Calculated properties

α-cristobalite SiO2(101) with 4.9 single silanols per nm², band of the antisymmetric N-C stretch of CH3 bonded to N (mixed with the rock of CH3 bonded to N; the higher in wavenumber of 2 such; one mode per cell) at the reacting site after the step O-HfCl3* + Me2NNH2 → O-HfCl2(NHNMe2)* + HCl (earlier: HfCl4 binds at O-H and loses Cl as HCl), 1.6 nm² cell
functional: r²SCAN+rVV10
remark: the product may have lower forms
average length of the bonds undergoing the stretching vibration: 1.469 Å
Cartesian IFC between the bonded atoms in the bond direction: 17.7 eV/Å²
contribution of the assigned motion to the band: 51 %

amorphous InGaZnO4 with 6.9 OH per nm², band of the O-H stretch of OH bonded to Ga (one mode per cell) at the reacting site after the step O-SiH2(NHtBu)* + H2O → O-SiH2(OH)* + tBuNH2 (earlier: SiH2(NHtBu)2 binds at O-H and loses NHtBu as tBuNH2), 1.2 nm² cell
functional: r²SCAN+rVV10
remark: one small patch, and a learned potential made the glass; the product may have lower forms
average length of the bonds undergoing the stretching vibration: 0.963 Å
Cartesian IFC between the bonded atoms in the bond direction: 49.8 eV/Å²